DFT results

monoclinic CH₈GaN (C2/c)
functional: r²SCAN+rVV10
density of states effective mass for electrons: 0.91 m₀
effective conduction band density of states (300 K): 2.2e+19 cm⁻³
energy separation to the next conduction band: 0.54 eV
mh: 3.4 m₀
density of states effective mass of holes: 4.5 m₀
valence band effective density of states Nv at 300 K: 2.4e+20 cm⁻³

trigonal YbCa₂Sb₂ (P3̄m1)
functional: r²SCAN+rVV10
density of states effective mass for electrons: 1.1 m₀
effective conduction band density of states (300 K): 2.9e+19 cm⁻³
energy separation to the next conduction band: 0.71 eV
mh: 12 m₀
density of states effective mass of holes: 5.2 m₀
valence band effective density of states Nv at 300 K: 3e+20 cm⁻³

GaAl2Sb3 (Cc)
functional: r²SCAN+rVV10
density of states effective mass for electrons: 1.5 m₀
effective conduction band density of states (300 K): 4.8e+19 cm⁻³
energy separation to the next conduction band: 0.00 eV
mh: 0.37 m₀
density of states effective mass of holes: 1.1 m₀
valence band effective density of states Nv at 300 K: 2.8e+19 cm⁻³

trigonal TmPbRbCl₆ (P312)
functional: r²SCAN+rVV10
density of states effective mass for electrons: 2.3 m₀
effective conduction band density of states (300 K): 8.9e+19 cm⁻³
energy separation to the next conduction band: 0.41 eV
mh: 8.6 m₀
density of states effective mass of holes: 8.2 m₀
valence band effective density of states Nv at 300 K: 5.9e+20 cm⁻³

orthorhombic dicalcium silicide
functional: r2SCAN meta-GGA
density of states effective mass for electrons: 0.39 m₀
effective conduction band density of states (300 K): 6.2e+18 cm⁻³
energy separation to the next conduction band: 0.64 eV
mh: 0.56 m₀
density of states effective mass of holes: 0.90 m₀
valence band effective density of states Nv at 300 K: 2.1e+19 cm⁻³

tetragonal Fr₂PBr₅ (I4mm)
functional: r²SCAN+rVV10
density of states effective mass for electrons: 2.0 m₀
effective conduction band density of states (300 K): 7.1e+19 cm⁻³
energy separation to the next conduction band: 0.66 eV
mh: 2.1 m₀
density of states effective mass of holes: 4.8 m₀
valence band effective density of states Nv at 300 K: 2.6e+20 cm⁻³

orthorhombic TiSr₇N₆ (Pbcn)
functional: r2SCAN meta-GGA
density of states effective mass for electrons: 0.60 m₀
effective conduction band density of states (300 K): 1.2e+19 cm⁻³
energy separation to the next conduction band: 0.28 eV
mh: 9.8 m₀
density of states effective mass of holes: 13 m₀
valence band effective density of states Nv at 300 K: 1.1e+21 cm⁻³

orthorhombic PtRb₂S₂ (Cmc2₁)
functional: r²SCAN+rVV10
density of states effective mass for electrons: 3.5 m₀
effective conduction band density of states (300 K): 1.6e+20 cm⁻³
energy separation to the next conduction band: 0.03 eV
mh: 1.6 m₀
density of states effective mass of holes: 2.4 m₀
valence band effective density of states Nv at 300 K: 9.6e+19 cm⁻³

monoclinic Tl₃P₁₁ (Cm)
functional: r²SCAN+rVV10
density of states effective mass for electrons: 1.1 m₀
effective conduction band density of states (300 K): 2.9e+19 cm⁻³
energy separation to the next conduction band: 0.05 eV
mh: 0.81 m₀
density of states effective mass of holes: 1.4 m₀
valence band effective density of states Nv at 300 K: 4.1e+19 cm⁻³

FrGdMo2O8 (P-3m1)
functional: r²SCAN+U
density of states effective mass for electrons: 1.5 m₀
effective conduction band density of states (300 K): 4.8e+19 cm⁻³
splitting between the lowest CB and the next like-spin CB: 0.00 eV
energy offset to the CBM of the other spin channel: 0.14 eV
mh: 7.3 m₀
density of states effective mass of holes: 11 m₀

monoclinic PaLiS₃ (C2/m)
functional: r²SCAN+rVV10
density of states effective mass for electrons: 16 m₀
effective conduction band density of states (300 K): 1.6e+21 cm⁻³
energy separation to the next conduction band: 0.00 eV
mh: 1.7 m₀
density of states effective mass of holes: 2.4 m₀
valence band effective density of states Nv at 300 K: 9.3e+19 cm⁻³

monoclinic Ag₄CaCl₆ (Cm)
functional: r²SCAN+rVV10
density of states effective mass for electrons: 0.36 m₀
effective conduction band density of states (300 K): 5.5e+18 cm⁻³
energy separation to the next conduction band: 1.39 eV
mh: 2.2 m₀
density of states effective mass of holes: 4.7 m₀
valence band effective density of states Nv at 300 K: 2.6e+20 cm⁻³

monoclinic TbLa₂K₃Se₆ (C2/m)
functional: r²SCAN+rVV10
density of states effective mass for electrons: 1.4 m₀
effective conduction band density of states (300 K): 4.4e+19 cm⁻³
energy separation to the next conduction band: 0.24 eV
mh: 0.98 m₀
density of states effective mass of holes: 1.7 m₀
valence band effective density of states Nv at 300 K: 5.7e+19 cm⁻³

rhombohedral UEu₆O₁₂ (R3̄)
functional: r2SCAN meta-GGA
density of states effective mass for electrons: 5.9 m₀
effective conduction band density of states (300 K): 3.6e+20 cm⁻³
splitting between the lowest CB and the next like-spin CB: 0.01 eV
energy offset to the CBM of the other spin channel: 1.02 eV
mh: 7.1 m₀
density of states effective mass of holes: 9.2 m₀

Ra2BiAt (R-3m)
functional: r²SCAN+rVV10
density of states effective mass for electrons: 0.15 m₀
effective conduction band density of states (300 K): 1.4e+18 cm⁻³
energy separation to the next conduction band: 1.50 eV
mh: 2.5 m₀
density of states effective mass of holes: 9.5 m₀
valence band effective density of states Nv at 300 K: 7.4e+20 cm⁻³

tetragonal OsRb₂Br₅Cl (I4mm)
functional: r²SCAN+rVV10
density of states effective mass for electrons: 8.5 m₀
effective conduction band density of states (300 K): 6.2e+20 cm⁻³
splitting between the lowest CB and the next like-spin CB: 0.00 eV
mh: 2.1 m₀
density of states effective mass of holes: 3.2 m₀
valence band effective density of states Nv at 300 K: 1.4e+20 cm⁻³

orthorhombic YbCN₂ (Pnma)
functional: r2SCAN meta-GGA
density of states effective mass for electrons: 0.96 m₀
effective conduction band density of states (300 K): 2.4e+19 cm⁻³
energy separation to the next conduction band: 0.00 eV
mh: 14 m₀
density of states effective mass of holes: 18 m₀
valence band effective density of states Nv at 300 K: 1.9e+21 cm⁻³

trigonal SnInBiBr₆ (P3̄1c)
functional: r²SCAN+rVV10
density of states effective mass for electrons: 2.4 m₀
effective conduction band density of states (300 K): 9.4e+19 cm⁻³
energy separation to the next conduction band: 0.00 eV
mh: 0.50 m₀
density of states effective mass of holes: 0.49 m₀
valence band effective density of states Nv at 300 K: 8.5e+18 cm⁻³

triclinic NpUAc₂O₈ (P1̄)
functional: r2SCAN meta-GGA
density of states effective mass for electrons: 11 m₀
effective conduction band density of states (300 K): 9.1e+20 cm⁻³
splitting between the lowest CB and the next like-spin CB: 0.00 eV
energy offset to the CBM of the other spin channel: 0.32 eV
mh: 32 m₀
density of states effective mass of holes: 14 m₀

monoclinic PuHo₂Tl₃S₆ (C2/m)
functional: r²SCAN+rVV10
density of states effective mass for electrons: 14 m₀
effective conduction band density of states (300 K): 1.3e+21 cm⁻³
splitting between the lowest CB and the next like-spin CB: 0.06 eV
density of states effective mass of holes: 17 m₀
valence band effective density of states Nv at 300 K: 1.7e+21 cm⁻³
energy separation to the next valence band of the same spin: 0.00 eV

cubic MnBa₂PoO₆ (Fm3̄m)
functional: r²SCAN+U
density of states effective mass for electrons: 2.5 m₀
effective conduction band density of states (300 K): 1e+20 cm⁻³
splitting between the lowest CB and the next like-spin CB: 0.00 eV
mh: 0.18 m₀
density of states effective mass of holes: 0.36 m₀
valence band effective density of states Nv at 300 K: 5.5e+18 cm⁻³

rhombohedral FeNa₂TeO₆ (R3)
functional: r²SCAN+U
density of states effective mass for electrons: 2.8 m₀
effective conduction band density of states (300 K): 1.2e+20 cm⁻³
splitting between the lowest CB and the next like-spin CB: 3.69 eV
energy offset to the CBM of the other spin channel: 1.27 eV
mh: 5.8 m₀
density of states effective mass of holes: 6.4 m₀

cubic Bi₄Au₃Nd₃ (I4̄3d)
functional: r²SCAN+rVV10
density of states effective mass for electrons: 0.63 m₀
effective conduction band density of states (300 K): 1.3e+19 cm⁻³
energy separation to the next conduction band: 0.00 eV
mh: 1.2 m₀
density of states effective mass of holes: 7.2 m₀
valence band effective density of states Nv at 300 K: 4.9e+20 cm⁻³

rhombohedral InHoSe₂ (R3̄m)
functional: r²SCAN+rVV10
density of states effective mass for electrons: 3.0 m₀
effective conduction band density of states (300 K): 1.3e+20 cm⁻³
energy separation to the next conduction band: 0.00 eV
mh: 0.23 m₀
density of states effective mass of holes: 0.26 m₀
valence band effective density of states Nv at 300 K: 3.3e+18 cm⁻³